| compound | space group | case | method | remark | result |
|---|---|---|---|---|---|
| bare anatase-phase TiO₂ (101) substrate | - | surface Ti atom (bonded to 5 O, and to N of the adsorbate; 0.5 Å below the adsorbate-free surface's top heavy atom) beside the adsorbed product of the step Hf(NMe2)4 → Hf(NMe2)3* + NMe2*, coverage 0.86 per nm² | r2SCAN on r2SCAN+rVV10 geometries | the product may have lower forms; less sure, as electrons probably drifted into a level that the hole pulls down | Bader atomic charge q(Ti) in the core-hole final state, hole charge counted 2.02 e |
| monoclinic HfO₂ | No. 14 | Ti interstitial, charge +2, atom: Ti with 6 O at 1.93 to 2.50 Å and 2 Hf at 2.53 Å, part of the defect | DFT-r2SCAN | the ground state's spin is unsure | ground-state Bader charge of Ti 1.62 e |
| bare C54-TiSi2(001) | - | surface Ti atom (bonded to 7 Si, and to O and N of the adsorbate; 0.1 Å above the adsorbate-free surface's top heavy atom) beside intact adsorbed N2O, coverage 0.64 per nm² | r2SCAN on r2SCAN+rVV10 geometries | the thin slab distorts; the surface is metastable, as it has a lower form; at best metastable, as a reacted form is lower | Bader charge on Ti in the ground state 1.46 e; Bader atomic charge q(Ti) in the core-hole final state, hole charge counted 1.06 e |
| clean TiN(100) surface | - | surface Ti atom (bonded to 5 N, and to S of the adsorbate; 0.1 Å below the adsorbate-free surface's top heavy atom) beside intact adsorbed H2S, coverage 0.86 per nm² | r2SCAN on r2SCAN+rVV10 geometries | - | Bader charge on Ti in the ground state 1.81 e; Bader atomic charge q(Ti) in the core-hole final state, hole charge counted 1.44 e |
| one Ti atom on free-standing monolayer 1T-PtSe2 with one Pt vacancy | - | where it lands from below | r2SCAN+rVV10 | the atom pulls one of the sheet's from its place | Bader effective charge of Ti, positive for electron loss 1.51 e; Hirshfeld moment on Ti 0.00 μ_B; net spin moment 0 μ_B; closest Ti–Pt distance 2.35 angstrom; closest Ti–Se distance 2.63 angstrom |
| orthorhombic Hf0.5Zr0.5O2 between TiN(111) electrodes | - | Ti atom (bonded to 6 N at 2.11 to 2.14 Å; 2.4 Å into the electrode from the electrode's outer plane that the polarization points towards) in a stack | DFT-r2SCAN | one small model of the interface; the stack's own moments are left out | Bader charge on Ti in the ground state 1.81 e |
| TiN(001)–monoclinic HfO₂(010)–TiN(001) sandwich structure | - | added Ti atom (bonded to 5 O at 1.79 to 2.16 Å; 3.3 Å into the monoclinic HfO2(010) from the electrode's outer plane) at Ti on Hf's site (3.3 Å into the monoclinic HfO2(010) from the electrode's outer plane) in a stack | DFT-r2SCAN | one small model of the interface; the stack has a lower, rebuilt form; includes a wider rearrangement of the stack | Bader charge on Ti in the ground state 2.26 e; core-hole-induced increase in on-site electron occupation for bands within about 1 eV of EF 1.39 |
| β-Si3N4(0001) with 6.0 NH2 and 6.0 NH per nm² | - | Ti atom (bonded to 4 I, and to N of the surface) of intact adsorbed TiI4, coverage 0.67 per nm² | r2SCAN on r2SCAN+rVV10 geometries | a bond of the surface opens; less sure, as electrons probably drifted into a level that the hole pulls down | Bader atomic charge q(Ti) in the core-hole final state, hole charge counted 1.46 e; extra electrons in the adsorbate's Bader volumes with the core hole relative to the ground state (overestimate of charge transfer) 0.43 |
| Ti on Ta's site in amorphous Ta50N32O18 | - | mean over sites | DFT-r2SCAN | a learned potential made the glass | Bader effective charge of Ti, positive for electron loss 1.51 e; QTAIM atomic volume of Ti 9.4 Å3; magnetic moment of Ti 0.0 μ_B; nearest-neighbor distance of Ti 2.01 angstrom |
| metal-insulator-metal stack of amorphous HfO₂ and amorphous SiO₂ with TiN(001) electrodes (oxygen excess of 1.7 nm⁻²) | - | added Ti atom (bonded to 5 O at 1.92 to 2.14 Å and 1 N at 2.00 Å; 2.1 Å into the amorphous HfO2 from the electrode's outer plane) at Ti on Hf's site (2.1 Å into the amorphous HfO2 from the electrode's outer plane) in a stack | DFT-r2SCAN | one small model of the interface; includes a wider rearrangement of the stack | Bader charge on Ti in the ground state 2.14 e; core-hole-induced increase in on-site electron occupation for bands within about 1 eV of EF 1.39 |
| one Ti atom on free-standing pristine monolayer 1H-MoS2 | - | where it lands | r2SCAN+rVV10 | - | Bader effective charge of Ti, positive for electron loss 1.24 e; Hirshfeld moment on Ti 2.02 μ_B; net spin moment 4 μ_B; closest Ti–S distance 2.33 angstrom; closest Ti–Mo distance 2.99 angstrom |
| α-Al₂O₃ (0001) (hydroxylated, bridging OH: 15.3 nm⁻²) | - | Ti atom (bonded to 4 Br, and to 3 O of the surface) of intact adsorbed TiBr4, coverage 0.73 per nm² | r2SCAN on r2SCAN+rVV10 geometries | - | Bader charge on Ti in the ground state 2.05 e |
| GaSb | F-43m | Ti on Ga's site at the coherent twin boundary on (111), a rotation twin, charge +1 | DFT-r2SCAN | - | Bader charge of Ti at the site nearest the fault plane 1.35 e; shortest interatomic distance from Ti at the site adjacent to the fault plane (closest site) 2.683 angstrom; Bader charge of Ti far from the fault 1.35 e; nearest-neighbor distance of Ti far from the fault 2.692 angstrom |
| Mo2N | I41/amd | Ti migration by the vacancy mechanism, on Mo's site, paired with a vacancy of Mo | DFT-r2SCAN | - | titanium Bader net charge in the minimum-energy state 1.51 e; magnetic moment of the titanium atom in the minimum-energy configuration 0.0 μ_B; relaxation volume in the lowest-energy state -2.1 Å3; shortest Ti-N distance in the lowest-energy state 1.99 angstrom |
| titanium interstitial in amorphous MoN | - | relaxed from the largest voids, mean over sites | DFT-r2SCAN | a learned potential made the glass | Bader charge of Ti at its equilibrium site 1.78 e; Ti Bader volume at the local minimum 8.2 Å3; magnetic moment of Ti at rest 0.0 μ_B; dNN of Ti at its relaxed site 1.99 angstrom |
| Nb | No. 229 | substitutional Ti atom | DFT-r2SCAN | - | QTAIM atomic charge q(Ti) 0.93 e; local magnetic moment on Ti 0.0 μ_B; relaxation volume ΔV_rel -1.0 Å3; nearest Ti–Nb separation 2.87 angstrom |
| tetragonal SrTiO₃ | - | F-on-O substitution, charge +1, on the O site with 2 Ti at 1.96 Å and 4 Sr at 2.67 to 2.85 Å | DFT-r2SCAN | - | average Bader charge of 2 Ti atoms 2.1 Å from the defect center 2.27 e; average Bader charge of 2 Sr atoms 2.7 Å from the defect center 1.64 e; average Bader charge of 8 O atoms 2.7 Å from the defect center -1.31 e; average Bader charge of 2 Sr atoms 2.9 Å from the defect center 1.63 e; atoms-in-molecules (AIM) charge of one oxygen atom 3.7 Å from the defect's center -1.30 e; average Bader charge of 2 O atoms 3.9 Å from the defect center -1.26 e |
| clean RuAl(110) surface | - | Ti atom (bonded to 4 N, and to Al of the surface) of intact adsorbed Ti(NMe2)4, coverage 1.00 per nm² | r2SCAN on r2SCAN+rVV10 geometries | - | Bader charge on Ti in the ground state 1.93 e; Bader atomic charge q(Ti) in the core-hole final state, hole charge counted 1.57 e; extra electrons in the adsorbate's Bader volumes with the core hole relative to the ground state (overestimate of charge transfer) 1.01 |
| Ir | No. 225 | substitutional Ti atom | DFT-r2SCAN | - | QTAIM atomic charge q(Ti) 1.62 e; local magnetic moment on Ti 0.0 μ_B; relaxation volume ΔV_rel 0.4 Å3; nearest Ti–Ir separation 2.70 angstrom |
| 0.25 ML O(hcp)/Ru(0001)-(2×2) | - | Ti atom (bonded to 4 Cl, and to O and Ru of the surface) of intact adsorbed TiCl4, coverage 0.99 per nm² | r2SCAN on r2SCAN+rVV10 geometries | partly dissociated, with a bond stretched by over 18%; at best metastable, as a reacted form is lower; a bond of the surface opens | Bader charge on Ti in the ground state 1.96 e; Bader atomic charge q(Ti) in the core-hole final state, hole charge counted 1.62 e; extra electrons in the adsorbate's Bader volumes with the core hole relative to the ground state (overestimate of charge transfer) 1.18 |
| Ti₃AlC–monoclinic HfO₂–Ti₃AlC junction with all three layers (001)-oriented | - | Ti atom (bonded to 2 C at 2.02 Å, 1 O at 2.05 Å and 2 Al at 2.83 to 2.91 Å; bonded to the added O; 2.2 Å into the electrode from the electrode's outer plane) at interstitial O (4.1 Å into the electrode from the electrode's outer plane) in a stack | DFT-r2SCAN | one small model of the interface; the stack's own moments are left out | Bader charge on Ti in the ground state 1.37 e |
| clean NiAl(110) surface | - | Ti atom (in I3Ti; bonded to 3 I, and to Ni of the surface) of reacted TiI4 (split into I3Ti (on Ni) and I (on Al and Ni)), coverage 1.08 per nm² | r2SCAN on r2SCAN+rVV10 geometries | other products may be lower | Bader charge on Ti in the ground state 1.49 e; Bader atomic charge q(Ti) in the core-hole final state, hole charge counted 1.10 e; extra electrons in the adsorbate's Bader volumes with the core hole relative to the ground state (overestimate of charge transfer) 1.23 |
| monoclinic ZrO2(010) between TiN(001) electrodes | - | Ti atom (bonded to 6 N at 2.09 to 2.15 Å; 4.2 Å into the electrode from the electrode's outer plane) in a stack | DFT-r2SCAN | one small model of the interface; the stack has a lower, rebuilt form; the stack's own moments are left out | Bader charge on Ti in the ground state 1.83 e |